Simulation summary

According to SOGGA, CuRuP (space group F-43m, no. 216) has an average volume per atom of 13.1 Å3/atom.

At the HSE level, AlZnSbTe (space group R3m, no. 160) (-1% uniaxial strain along [1-100]) shows a calculated bandgap of 1.99 eV.

According to HLE17, NaSbSe3 (space group C2/m, no. 12) has a harmonic mean of the directional hole effective masses of 0.825 m_0.

According to GAM, Ti3TeSe5 (space group P31m, no. 157) (remark: doubtful: it includes the strain energy of another functional's geometry) has a heat of formation of -0.57 eV atom⁻¹.